| formula | symmetry | theory | formation energy [eV per atom] |
|---|---|---|---|
| MgCd2ZnTe4 | R3m | DFT-r2SCAN | -0.67 |